Formula & System & Functional & Remark & Mixing enthalpy ΔH$_{mix}$ with respect to ZrTiSe$_{4}$ and SnTiSe$_{4}$ in the same 2D structure [meV/atom] \\
\hline
ZrSnTi2Se8 & sheet & revPBE & doubtful: it includes the strain energy of another functional's geometry & 12.56 \\